Relaxed structures from a DFT study of interstitial Na at the Si core of the Frank partial of vacancy type in SiC (P63mc)

They can include metastable forms and reference structures, such as a clean host or a free molecule. Learned potentials proposed many of the starting structures, and made any amorphous part.

The defect in the dipole's cell (C360NaSi360, charge -1), relaxed in r2SCAN:
721
Lattice="15.9459 -19.0004 0.0069 16.0182 19.0004 0.1043 0 0 12.3107" pbc="T T T"
C 15.935 -9.072 0.032
C 21.251 -8.997 0.05
Si 19.468 -8.44 0.045
C 14.188 -6.488 0.045
Si 24.798 -8.03 0.065
C 19.467 -6.556 0.061
Si 15.972 -5.931 0.059
Si 21.219 -5.879 0.068
C 16.014 -4.061 0.086
C 21.216 -4.023 0.082
C 10.703 -3.707 0.061
Si 17.776 -3.441 0.087
Si 22.945 -3.351 0.1
Si 12.541 -3.335 0.09
C 17.846 -1.569 0.109
Si 16.112 -0.934 0.126
Si 21.271 -0.934 0.121
C 28.189 -0.24 0.097
C 16.104 0.931 0.144
C 21.199 0.897 0.111
Si 19.491 1.543 0.117
C 8.99 2.869 0.114
C 24.708 3.117 0.114
C 14.288 3.414 0.141
C 19.486 3.417 0.108
Si 10.734 3.751 0.143
Si 21.256 3.966 0.1
Si 16.03 4.058 0.124
C 10.692 5.611 0.108
Si 7.124 5.75 0.065
C 21.281 5.834 0.089
C 16.011 5.932 0.105
Si 12.46 6.382 0.108
Si 17.775 6.567 0.098
C 7.132 7.658 0.064
C 12.47 8.261 0.092
C 17.771 8.461 0.085
Si 10.662 8.692 0.085
Si 15.996 9.079 0.086
C 10.663 10.575 0.069
C 12.682 -1.509 0.164
C 23.038 -1.498 0.151
Si 10.974 -0.867 0.219
Si 14.376 1.553 0.176
C 11.038 0.922 0.276
Si 24.288 1.353 0.328
Si 9.219 1.027 0.389
Si 6.361 0.229 1.227
C 7.997 -3.32 1.409
Si 4.464 -2.307 1.429
C 4.504 -0.357 1.357
C 16.806 -16.749 1.492
C 18.631 -14.198 1.528
C 13.249 -14.03 1.522
Si 15.045 -13.485 1.526
C 15.05 -11.566 1.549
C 9.738 -11.097 1.531
Si 13.291 -10.821 1.545
C 7.946 -8.391 1.51
Si 11.513 -8.148 1.544
C 6.166 -5.678 1.483
Si 7.97 -5.228 1.468
C 2.638 -2.903 1.461
Si 0.819 0.325 1.459
C 6.357 2.287 1.482
Si 2.679 2.879 1.482
Si 20.415 -13.517 1.551
C 20.407 -11.587 1.575
Si 18.612 -10.997 1.565
C 18.597 -9.099 1.58
C 13.266 -8.928 1.558
C 23.926 -8.742 1.603
Si 16.827 -8.458 1.576
Si 22.116 -8.309 1.595
C 16.834 -6.57 1.596
C 22.109 -6.444 1.605
C 11.514 -6.265 1.557
Si 18.597 -5.942 1.603
Si 13.332 -5.832 1.586
Si 23.859 -5.723 1.613
C 18.622 -4.072 1.623
C 13.387 -3.982 1.625
C 23.823 -3.912 1.624
Si 15.169 -3.418 1.63
Si 20.368 -3.416 1.628
Si 9.814 -3.011 1.603
Si 25.454 -2.979 1.63
C 29.133 -2.938 1.611
C 30.948 -0.3 1.593
C 25.287 0.447 1.647
Si 27.262 0.58 1.647
Si 22.167 1.503 1.611
C 27.392 2.537 1.62
Si 29.215 3.035 1.61
Si 8.041 3.312 1.629
C 22.096 3.363 1.643
C 8.035 5.223 1.615
C 23.94 5.657 1.637
C 13.373 5.846 1.65
C 18.644 5.927 1.637
Si 25.765 6.002 1.63
Si 9.781 6.104 1.64
Si 15.128 6.539 1.643
Si 20.424 6.493 1.632
C 9.801 7.988 1.625
Si 7.986 8.379 1.605
C 15.124 8.427 1.628
C 20.423 8.381 1.621
Si 23.998 8.716 1.624
Si 13.331 8.95 1.628
Si 18.661 9.071 1.621
C 13.319 10.852 1.613
C 18.645 10.972 1.609
Si 11.509 11.316 1.604
Si 22.204 11.409 1.608
Si 16.863 11.632 1.609
C 11.49 13.241 1.592
C 16.847 13.555 1.597
Si 13.226 14.092 1.602
Si 18.644 14.172 1.588
Si 15 16.764 1.589
C 15.261 -1.554 1.666
C 20.436 -1.561 1.656
Si 24.127 -1.094 1.686
Si 13.538 -0.913 1.7
Si 18.694 -0.938 1.655
C 13.557 0.929 1.728
C 18.664 0.925 1.663
Si 16.94 1.562 1.679
C 11.677 3.326 1.692
C 16.891 3.44 1.663
Si 23.888 3.813 1.654
Si 13.408 3.994 1.677
Si 18.644 4.049 1.652
C 9.945 -1.177 1.787
Si 11.821 1.511 1.789
C 8.761 -0.068 2.04
C 7.285 -0.562 2.611
Si 7.182 -2.513 2.904
Si 3.582 0.305 2.933
C 14.066 -16.687 3.042
Si 15.892 -16.096 3.037
Si 8.848 -7.853 3.048
C 8.83 -5.952 3.024
Si 5.315 -4.951 3.015
C 5.35 -3.006 2.976
C 1.746 -0.324 2.982
C 3.601 2.238 3.011
Si 5.414 2.909 3.031
C 15.928 -14.17 3.062
Si 17.723 -13.555 3.071
Si 12.396 -13.293 3.066
C 17.724 -11.636 3.097
C 12.394 -11.378 3.081
Si 15.947 -10.969 3.093
Si 21.268 -10.885 3.122
Si 10.643 -10.57 3.073
C 15.935 -9.074 3.109
C 21.252 -8.999 3.129
C 10.602 -8.677 3.077
Si 14.176 -8.366 3.103
Si 19.471 -8.438 3.124
Si 24.801 -8.039 3.147
C 19.472 -6.552 3.14
C 14.188 -6.488 3.123
C 24.801 -6.173 3.148
Si 15.972 -5.931 3.137
Si 21.226 -5.872 3.146
Si 10.657 -5.573 3.095
Si 26.519 -5.253 3.149
C 10.702 -3.708 3.138
C 26.486 -3.321 3.147
Si 28.171 -2.318 3.142
Si 30.002 0.358 3.132
C 5.393 4.873 3.082
Si 7.124 5.75 3.142
C 7.132 7.657 3.142
C 10.667 10.571 3.146
C 21.306 10.842 3.148
Si 19.542 11.582 3.146
C 14.152 13.496 3.141
C 19.532 13.503 3.129
Si 15.936 14.189 3.135
C 15.919 16.116 3.125
Si 17.742 16.752 3.106
C 16.014 -4.061 3.164
C 21.232 -4.011 3.16
Si 17.775 -3.439 3.166
Si 12.54 -3.335 3.167
Si 22.968 -3.331 3.166
C 17.844 -1.568 3.191
C 12.679 -1.51 3.241
C 23.114 -1.443 3.198
Si 16.112 -0.934 3.206
Si 21.32 -0.909 3.18
C 28.117 -0.26 3.153
C 16.109 0.931 3.224
C 21.268 0.911 3.178
Si 24.486 1.257 3.247
Si 19.538 1.541 3.192
C 8.99 2.869 3.192
C 24.732 3.101 3.17
Si 26.561 3.332 3.165
C 14.29 3.413 3.218
C 19.493 3.416 3.188
Si 10.733 3.751 3.22
Si 21.26 3.968 3.187
Si 16.031 4.057 3.202
C 26.62 5.258 3.167
C 10.692 5.611 3.186
C 21.283 5.84 3.175
C 16.012 5.932 3.183
Si 23.081 6.326 3.173
Si 12.461 6.381 3.185
Si 17.776 6.567 3.175
C 23.08 8.203 3.164
C 12.472 8.259 3.169
C 17.771 8.461 3.162
Si 10.665 8.689 3.162
Si 21.326 8.949 3.159
Si 15.996 9.079 3.164
C 15.978 10.982 3.151
Si 14.179 11.557 3.151
Si 10.972 -0.867 3.296
Si 14.379 1.553 3.255
C 11.036 0.922 3.354
Si 9.218 1.027 3.467
Si 6.362 0.229 4.304
C 4.508 -0.358 4.434
Si 7.969 -5.228 4.546
C 7.997 -3.32 4.487
C 2.639 -2.904 4.538
Si 4.465 -2.307 4.506
Si 0.812 0.323 4.532
C 16.801 -16.752 4.569
C 18.629 -14.2 4.606
C 13.25 -14.033 4.601
Si 15.044 -13.487 4.606
Si 20.414 -13.518 4.629
C 15.05 -11.568 4.627
C 9.738 -11.096 4.609
Si 18.611 -10.997 4.642
Si 13.292 -10.821 4.623
C 13.266 -8.928 4.636
C 7.947 -8.388 4.588
Si 11.513 -8.147 4.622
C 11.514 -6.265 4.635
C 6.166 -5.678 4.561
C 6.358 2.287 4.56
Si 2.677 2.878 4.56
C 20.407 -11.589 4.653
C 18.597 -9.098 4.657
C 23.926 -8.748 4.681
Si 16.827 -8.458 4.653
Si 22.118 -8.308 4.672
C 16.836 -6.569 4.673
C 22.114 -6.443 4.682
Si 18.601 -5.939 4.68
Si 13.332 -5.832 4.664
Si 23.863 -5.715 4.686
C 18.629 -4.068 4.699
C 13.385 -3.983 4.702
C 23.837 -3.899 4.692
Si 15.167 -3.418 4.706
Si 20.379 -3.406 4.699
Si 9.814 -3.011 4.681
Si 25.48 -2.958 4.69
C 29.118 -2.93 4.679
C 15.254 -1.554 4.741
C 20.465 -1.549 4.715
Si 24.218 -1.07 4.713
Si 18.712 -0.937 4.724
C 30.925 -0.305 4.665
C 25.361 0.437 4.707
Si 27.236 0.529 4.697
C 18.688 0.925 4.735
Si 22.262 1.465 4.725
C 27.394 2.528 4.696
Si 29.207 3.029 4.691
Si 8.041 3.312 4.706
C 22.116 3.337 4.717
C 16.893 3.439 4.74
Si 23.899 3.79 4.712
Si 18.646 4.048 4.727
C 8.036 5.223 4.693
C 23.945 5.645 4.706
C 13.373 5.846 4.727
C 18.644 5.927 4.715
Si 25.766 6.002 4.708
Si 9.782 6.103 4.718
Si 15.129 6.539 4.72
Si 20.422 6.498 4.709
C 9.802 7.987 4.703
Si 7.986 8.376 4.683
C 15.126 8.425 4.705
C 20.421 8.385 4.699
Si 23.999 8.72 4.702
Si 13.333 8.947 4.705
Si 18.66 9.072 4.699
C 13.322 10.847 4.691
C 18.645 10.973 4.687
Si 11.513 11.308 4.686
Si 22.204 11.41 4.686
Si 16.863 11.632 4.687
C 11.498 13.225 4.679
C 16.847 13.554 4.674
Si 13.222 14.096 4.678
Si 18.644 14.171 4.665
Si 14.986 16.759 4.663
Si 13.534 -0.913 4.776
C 13.555 0.929 4.804
Si 16.955 1.562 4.752
C 11.677 3.326 4.77
Si 13.408 3.994 4.754
C 9.945 -1.177 4.865
Si 11.82 1.511 4.866
C 8.761 -0.068 5.118
C 7.285 -0.563 5.689
Si 7.182 -2.513 5.982
Si 3.583 0.305 6.007
C 14.064 -16.691 6.12
Si 15.89 -16.098 6.116
C 15.927 -14.171 6.14
Si 17.723 -13.556 6.149
Si 12.394 -13.296 6.144
Si 8.848 -7.853 6.127
C 8.83 -5.952 6.103
Si 5.315 -4.951 6.093
C 5.351 -3.006 6.054
C 1.749 -0.324 6.052
C 3.602 2.238 6.088
Si 5.414 2.909 6.108
C 17.723 -11.637 6.174
C 12.393 -11.38 6.159
Si 15.947 -10.97 6.17
Si 21.268 -10.886 6.199
Si 10.643 -10.57 6.15
C 15.935 -9.074 6.186
C 21.252 -9 6.205
C 10.602 -8.677 6.156
Si 14.176 -8.366 6.18
Si 19.471 -8.437 6.2
Si 24.802 -8.041 6.222
C 19.473 -6.551 6.216
C 14.188 -6.488 6.2
C 24.803 -6.175 6.221
Si 15.972 -5.931 6.213
Si 21.228 -5.871 6.22
Si 10.657 -5.573 6.173
Si 26.519 -5.251 6.225
C 16.013 -4.062 6.239
C 21.236 -4.009 6.231
C 10.702 -3.708 6.216
Si 17.773 -3.439 6.237
Si 12.54 -3.335 6.245
Si 22.977 -3.323 6.227
C 26.488 -3.322 6.224
Si 28.17 -2.318 6.221
C 23.134 -1.436 6.235
C 28.108 -0.271 6.221
Si 29.995 0.354 6.214
Si 24.491 1.246 6.184
C 24.73 3.093 6.249
Si 26.562 3.321 6.241
C 5.393 4.873 6.16
C 26.618 5.253 6.243
Si 7.124 5.75 6.22
C 21.283 5.838 6.245
Si 23.082 6.324 6.24
C 7.132 7.657 6.22
C 23.08 8.202 6.238
C 12.472 8.258 6.247
C 17.771 8.461 6.24
Si 10.665 8.688 6.241
Si 21.326 8.948 6.236
Si 15.996 9.079 6.241
C 10.668 10.569 6.226
C 21.306 10.842 6.226
C 15.978 10.982 6.229
Si 14.178 11.558 6.227
Si 19.542 11.582 6.223
C 14.152 13.497 6.217
C 19.532 13.503 6.207
Si 15.936 14.189 6.211
C 15.918 16.115 6.198
Si 17.741 16.751 6.18
C 17.839 -1.569 6.252
C 12.679 -1.51 6.319
Si 16.109 -0.934 6.275
Si 21.335 -0.909 6.25
C 16.108 0.931 6.292
C 21.272 0.912 6.272
Si 19.542 1.54 6.273
Si 14.378 1.553 6.328
C 8.99 2.869 6.27
C 14.289 3.414 6.295
C 19.494 3.415 6.264
Si 10.733 3.751 6.298
Si 21.262 3.966 6.25
Si 16.031 4.057 6.277
C 10.692 5.611 6.264
C 16.011 5.932 6.26
Si 12.461 6.38 6.263
Si 17.776 6.567 6.252
Si 10.972 -0.866 6.374
C 11.036 0.922 6.431
Si 9.218 1.027 6.544
Si 6.361 0.229 7.382
C 4.505 -0.358 7.512
C 16.807 -16.75 7.645
C 6.166 -5.678 7.639
Si 7.97 -5.227 7.624
C 7.997 -3.32 7.565
C 2.638 -2.903 7.615
Si 4.464 -2.307 7.583
Si 0.822 0.324 7.602
C 6.358 2.287 7.637
Si 2.679 2.879 7.636
C 18.631 -14.198 7.683
C 13.247 -14.035 7.679
Si 15.042 -13.488 7.684
Si 20.415 -13.517 7.706
C 15.049 -11.568 7.705
C 20.407 -11.588 7.73
C 9.737 -11.097 7.686
Si 18.612 -10.997 7.718
Si 13.291 -10.821 7.701
C 18.596 -9.099 7.733
C 13.266 -8.929 7.714
Si 16.826 -8.458 7.73
C 7.946 -8.391 7.666
Si 22.117 -8.309 7.748
Si 11.513 -8.148 7.7
C 16.833 -6.57 7.749
C 11.514 -6.265 7.713
Si 13.332 -5.832 7.741
C 30.957 -0.302 7.729
Si 18.644 14.172 7.743
Si 14.994 16.763 7.737
C 23.926 -8.744 7.76
C 22.11 -6.446 7.758
Si 18.596 -5.943 7.755
Si 23.862 -5.723 7.756
C 18.619 -4.073 7.771
C 13.386 -3.983 7.779
C 23.832 -3.915 7.757
Si 15.168 -3.418 7.783
Si 20.364 -3.415 7.763
Si 9.814 -3.011 7.759
Si 25.471 -2.965 7.757
C 29.124 -2.931 7.755
C 15.259 -1.554 7.818
C 20.428 -1.561 7.761
Si 24.187 -1.101 7.771
Si 18.69 -0.938 7.786
C 25.301 0.422 7.784
Si 27.227 0.517 7.77
C 18.663 0.925 7.804
Si 22.183 1.497 7.836
Si 16.939 1.563 7.825
C 27.388 2.516 7.774
Si 29.206 3.024 7.77
Si 8.041 3.312 7.784
C 11.676 3.326 7.847
C 16.89 3.44 7.816
C 22.099 3.358 7.793
Si 23.89 3.8 7.77
Si 13.408 3.994 7.832
Si 18.644 4.049 7.801
C 8.035 5.223 7.771
C 23.941 5.65 7.775
C 13.373 5.846 7.805
C 18.644 5.927 7.792
Si 25.764 6.002 7.781
Si 9.782 6.103 7.796
Si 15.128 6.539 7.797
Si 20.424 6.492 7.785
C 9.802 7.988 7.781
Si 7.986 8.378 7.761
C 15.125 8.426 7.783
C 20.422 8.381 7.777
Si 23.998 8.716 7.779
Si 13.332 8.948 7.783
Si 18.661 9.071 7.777
C 13.32 10.849 7.768
C 18.646 10.972 7.765
Si 11.512 11.312 7.765
Si 22.205 11.41 7.763
Si 16.863 11.632 7.764
C 11.495 13.232 7.761
C 16.847 13.554 7.752
Si 13.224 14.099 7.755
C 9.945 -1.177 7.943
Si 13.537 -0.913 7.853
C 13.556 0.929 7.879
Si 11.82 1.511 7.943
C 8.761 -0.068 8.195
C 7.285 -0.562 8.767
C 5.35 -3.006 9.132
Si 7.182 -2.513 9.059
C 1.744 -0.323 9.133
Si 3.58 0.306 9.087
Si 24.364 1.317 9.133
C 14.075 -16.684 9.194
Si 15.895 -16.093 9.191
C 15.932 -14.167 9.217
Si 17.725 -13.554 9.225
Si 12.394 -13.295 9.222
C 12.391 -11.38 9.236
Si 15.949 -10.967 9.247
Si 10.64 -10.573 9.228
C 10.601 -8.679 9.234
Si 8.848 -7.854 9.204
C 8.831 -5.953 9.18
Si 5.315 -4.951 9.171
C 23.014 -1.505 9.228
C 28.208 -0.264 9.239
C 3.602 2.239 9.166
Si 5.414 2.909 9.186
C 5.393 4.874 9.237
C 17.725 -11.635 9.252
Si 21.268 -10.884 9.278
C 15.935 -9.072 9.263
C 21.251 -8.997 9.284
Si 14.176 -8.366 9.258
Si 19.468 -8.44 9.278
Si 24.799 -8.033 9.302
C 19.465 -6.557 9.293
C 14.188 -6.488 9.278
C 24.797 -6.161 9.304
Si 15.972 -5.931 9.291
Si 21.216 -5.881 9.295
Si 10.657 -5.573 9.251
Si 26.516 -5.239 9.303
C 16.014 -4.061 9.318
C 21.209 -4.026 9.302
C 10.703 -3.707 9.294
Si 17.775 -3.441 9.316
Si 22.935 -3.357 9.27
Si 12.541 -3.335 9.323
C 26.476 -3.295 9.298
Si 28.185 -2.296 9.288
C 17.845 -1.569 9.334
Si 21.26 -0.934 9.292
Si 30.022 0.357 9.27
C 21.202 0.897 9.331
Si 19.493 1.544 9.343
C 8.99 2.869 9.348
C 24.715 3.107 9.306
Si 26.56 3.327 9.31
C 19.486 3.417 9.343
Si 21.257 3.965 9.333
C 26.613 5.253 9.317
C 10.692 5.611 9.342
Si 7.124 5.75 9.298
C 21.281 5.834 9.33
C 16.011 5.932 9.338
Si 23.082 6.314 9.32
Si 12.461 6.381 9.341
Si 17.775 6.567 9.329
C 7.132 7.658 9.298
C 23.081 8.195 9.318
C 12.471 8.261 9.325
C 17.771 8.461 9.318
Si 10.663 8.691 9.318
Si 21.326 8.946 9.314
Si 15.996 9.079 9.319
C 10.665 10.574 9.304
C 21.307 10.84 9.304
C 15.978 10.983 9.306
Si 14.179 11.559 9.304
Si 19.542 11.582 9.301
C 14.154 13.498 9.294
C 19.532 13.503 9.284
Si 15.937 14.19 9.289
C 15.92 16.117 9.276
Si 17.742 16.753 9.258
C 12.681 -1.509 9.396
Si 16.112 -0.934 9.355
C 16.103 0.931 9.37
Si 14.375 1.553 9.406
C 14.288 3.414 9.373
Si 10.733 3.751 9.376
Si 16.029 4.058 9.355
Si 10.973 -0.866 9.451
C 11.037 0.922 9.509
Si 9.219 1.027 9.622
Si 6.361 0.229 10.459
C 7.997 -3.32 10.643
C 4.505 -0.357 10.59
C 16.805 -16.749 10.724
C 7.946 -8.392 10.743
C 6.166 -5.679 10.716
Si 7.97 -5.228 10.701
C 2.638 -2.903 10.693
Si 4.464 -2.307 10.661
Si 0.814 0.326 10.687
C 6.358 2.287 10.715
Si 2.679 2.88 10.715
C 18.631 -14.197 10.761
C 13.263 -14.015 10.755
Si 15.051 -13.476 10.76
Si 20.415 -13.517 10.784
C 15.055 -11.56 10.782
C 20.407 -11.588 10.808
C 9.733 -11.105 10.764
Si 18.612 -10.997 10.797
Si 13.292 -10.822 10.778
C 18.596 -9.1 10.812
C 13.267 -8.929 10.791
C 23.925 -8.742 10.837
Si 16.826 -8.458 10.808
Si 22.117 -8.304 10.827
Si 11.513 -8.148 10.777
C 16.832 -6.57 10.828
C 22.11 -6.436 10.836
C 11.515 -6.265 10.79
Si 18.596 -5.943 10.835
Si 13.332 -5.832 10.819
Si 23.856 -5.698 10.836
C 23.805 -3.869 10.836
Si 9.814 -3.011 10.836
Si 25.416 -2.912 10.783
C 29.133 -2.93 10.826
Si 23.816 -1.073 10.814
C 30.938 -0.301 10.818
Si 27.334 0.597 10.752
C 27.418 2.59 10.839
Si 29.222 3.044 10.843
C 8.035 5.223 10.849
Si 7.985 8.379 10.839
C 13.319 10.851 10.846
C 18.645 10.972 10.842
Si 11.51 11.316 10.841
Si 22.204 11.409 10.841
Si 16.863 11.633 10.842
C 11.494 13.239 10.835
C 16.847 13.555 10.83
Si 13.226 14.097 10.83
Si 18.644 14.172 10.82
Si 14.999 16.765 10.815
C 18.621 -4.072 10.853
C 13.387 -3.982 10.857
Si 15.17 -3.418 10.862
Si 20.369 -3.419 10.851
C 15.261 -1.553 10.897
C 20.445 -1.561 10.865
Si 13.538 -0.913 10.932
Si 18.693 -0.94 10.877
C 23.838 0.75 10.877
C 18.652 0.924 10.888
Si 22.058 1.432 10.874
Si 16.93 1.562 10.906
Si 8.041 3.312 10.862
C 11.677 3.326 10.925
C 22.1 3.299 10.872
C 16.887 3.44 10.895
Si 23.887 3.765 10.862
Si 13.408 3.994 10.91
Si 18.639 4.051 10.881
C 23.934 5.624 10.86
C 13.373 5.847 10.883
C 18.642 5.928 10.87
Si 25.758 5.991 10.86
Si 9.781 6.104 10.873
Si 15.128 6.54 10.875
Si 20.421 6.496 10.863
C 9.801 7.989 10.859
C 15.124 8.427 10.861
C 20.421 8.383 10.854
Si 23.997 8.715 10.856
Si 13.331 8.95 10.86
Si 18.66 9.072 10.854
C 9.946 -1.177 11.021
C 13.556 0.929 10.959
Si 11.821 1.511 11.021
C 8.762 -0.068 11.273
C 7.285 -0.562 11.844
Si 7.182 -2.513 12.137
Si 5.315 -4.951 12.248
C 5.35 -3.006 12.21
Na 25.952 -0.878 12.208
C 1.743 -0.323 12.212
Si 3.58 0.306 12.165
C 3.601 2.239 12.244
C 14.073 -16.679 12.276
Si 15.895 -16.092 12.271
C 15.932 -14.166 12.295
Si 17.725 -13.553 12.304
Si 12.394 -13.296 12.295
C 17.725 -11.635 12.33
C 12.391 -11.38 12.314
Si 15.95 -10.966 12.326
Si 10.641 -10.573 12.304
C 10.601 -8.679 12.31
Si 14.176 -8.365 12.336
Si 8.848 -7.854 12.281
C 8.831 -5.953 12.257
Si 10.657 -5.573 12.328
Si 5.414 2.909 12.264
C 5.393 4.874 12.315
Si 17.742 16.753 12.337
Si 21.268 -10.884 12.355
C 24.793 -6.156 12.374
Si 26.508 -5.229 12.37
C 26.455 -3.268 12.355
Si 28.235 -2.329 12.378
Si 30.01 0.365 12.369
Si 26.557 3.32 12.386
C 26.613 5.247 12.398
Si 23.082 6.315 12.399
C 23.081 8.195 12.394
Si 21.326 8.946 12.392
C 21.307 10.84 12.381
C 15.977 10.983 12.384
Si 14.179 11.559 12.382
Si 19.542 11.582 12.379
C 14.153 13.499 12.372
C 19.532 13.503 12.362
Si 15.937 14.191 12.367
C 15.919 16.118 12.356
